{"formula": "isolated Nb⁰–Bi⁰ atom pair", "case": "lowest electronic state found, spin-unrestricted", "xc": "scalar-relativistic Hartree-Fock", "remark": "unlike r2SCAN's", "net number of unpaired spins at a separation of 1.4 Å": 4, "net number of unpaired spins at a separation of 2 Å": 4}
{"formula": "an isolated pair of neutral Mn and Ir atoms", "case": "lowest electronic state found, spin-unrestricted", "xc": "scalar-relativistic r2SCAN", "net number of unpaired spins at a separation of 0.3 Å": 2, "net number of unpaired spins at a separation of 0.35 Å": 2, "net number of unpaired spins at a separation of 0.4 Å": 2, "net number of unpaired spins at a separation of 0.45 Å": 2, "net number of unpaired spins at a separation of 0.5 Å": 2, "net number of unpaired spins at a separation of 0.6 Å": 4}
{"formula": "isolated Be⁰–Na⁰ atom pair", "case": "lowest electronic state found, spin-unrestricted", "xc": "scalar-relativistic MP2", "remark": "unlike r2SCAN's", "net number of unpaired spins at a separation of 0.125 Å": 1}
{"formula": "pair of neutral Y atoms in vacuum", "case": "lowest electronic state found, spin-unrestricted", "xc": "scalar-relativistic CCSD(T)", "remark": "unlike r2SCAN's", "net number of unpaired spins at a separation of 1.8 Å": 0.00, "net number of unpaired spins at a separation of 2.4 Å": 0.00}
{"formula": "isolated Ba⁰–Os⁰ atom pair", "case": "lowest electronic state found, spin-unrestricted", "xc": "scalar-relativistic Hartree-Fock", "remark": "unlike r2SCAN's", "net number of unpaired spins at a separation of 0.8 Å": 2, "net number of unpaired spins at a separation of 1 Å": 2, "net number of unpaired spins at a separation of 1.8 Å": 2}
{"formula": "isolated H⁰–W⁰ atom pair", "case": "lowest electronic state found, spin-unrestricted", "xc": "scalar-relativistic r2SCAN", "net number of unpaired spins at a separation of 0.7 Å": 5, "net number of unpaired spins at a separation of 0.8 Å": 5, "net number of unpaired spins at a separation of 0.9 Å": 5, "net number of unpaired spins at a separation of 1 Å": 5, "net number of unpaired spins at a separation of 1.1 Å": 5, "net number of unpaired spins at a separation of 1.2 Å": 5}
{"formula": "isolated Sn⁰–Te⁰ atom pair", "case": "lowest electronic state found, spin-unrestricted", "xc": "scalar-relativistic Hartree-Fock", "remark": "unlike r2SCAN's", "net number of unpaired spins at a separation of 0.6 Å": 6}
{"formula": "an isolated pair of neutral S and Sn atoms", "case": "lowest electronic state found, spin-unrestricted", "xc": "scalar-relativistic r2SCAN", "net number of unpaired spins at a separation of 0.6 Å": 0.00, "net number of unpaired spins at a separation of 0.7 Å": 0.00, "net number of unpaired spins at a separation of 0.8 Å": 0.00, "net number of unpaired spins at a separation of 0.9 Å": 0.00, "net number of unpaired spins at a separation of 1 Å": 0.00, "net number of unpaired spins at a separation of 1.1 Å": 0.00}
{"formula": "isolated N⁰–Se⁰ atom pair", "case": "lowest electronic state found, spin-unrestricted", "xc": "scalar-relativistic CCSD(T)", "remark": "unlike r2SCAN's", "net number of unpaired spins at a separation of 0.4 Å": 1}
{"formula": "isolated Ti⁰–Xe⁰ atom pair", "case": "lowest electronic state found, spin-unrestricted", "xc": "scalar-relativistic r2SCAN", "net number of unpaired spins at a separation of 2.6 Å": 4, "net number of unpaired spins at a separation of 2.8 Å": 4, "net number of unpaired spins at a separation of 3 Å": 4}
{"formula": "isolated Sc⁰–Se⁰ atom pair", "case": "lowest electronic state found, spin-unrestricted", "xc": "scalar-relativistic PBE0", "remark": "unlike r2SCAN's", "net number of unpaired spins at a separation of 1.4 Å": 1}
{"formula": "isolated Te⁰–Ir⁰ atom pair", "case": "lowest electronic state found, spin-unrestricted", "xc": "scalar-relativistic r2SCAN", "net number of unpaired spins at a separation of 1.6 Å": 1, "net number of unpaired spins at a separation of 1.8 Å": 1, "net number of unpaired spins at a separation of 2 Å": 3, "net number of unpaired spins at a separation of 2.2 Å": 3}
{"formula": "isolated Na⁰–Sc⁰ atom pair", "case": "lowest electronic state found, spin-unrestricted", "xc": "scalar-relativistic r2SCAN", "net number of unpaired spins at a separation of 2.2 Å": 2, "net number of unpaired spins at a separation of 2.4 Å": 2, "net number of unpaired spins at a separation of 2.6 Å": 2, "net number of unpaired spins at a separation of 2.8 Å": 2}
{"formula": "isolated Y⁰–Nb⁰ atom pair", "case": "lowest electronic state found, spin-unrestricted", "xc": "scalar-relativistic ωB97M-V", "remark": "unlike r2SCAN's", "net number of unpaired spins at a separation of 0.3 Å": 2, "net number of unpaired spins at a separation of 1.3 Å": 2, "net number of unpaired spins at a separation of 1.4 Å": 2, "net number of unpaired spins at a separation of 1.5 Å": 2, "net number of unpaired spins at a separation of 1.6 Å": 2, "net number of unpaired spins at a separation of 1.8 Å": 2}
{"formula": "isolated K⁰–Cr⁰ atom pair", "case": "lowest electronic state found, spin-unrestricted", "xc": "scalar-relativistic r2SCAN", "remark": "spin-contaminated, so the true ground state's may differ", "net number of unpaired spins at a separation of 2.8 Å": 5}
{"formula": "isolated Ga⁰–Hf⁰ atom pair", "case": "lowest electronic state found, spin-unrestricted", "xc": "scalar-relativistic r2SCAN", "net number of unpaired spins at a separation of 0.35 Å": 3, "net number of unpaired spins at a separation of 0.4 Å": 1, "net number of unpaired spins at a separation of 0.45 Å": 1, "net number of unpaired spins at a separation of 0.5 Å": 1, "net number of unpaired spins at a separation of 0.6 Å": 3, "net number of unpaired spins at a separation of 0.7 Å": 3}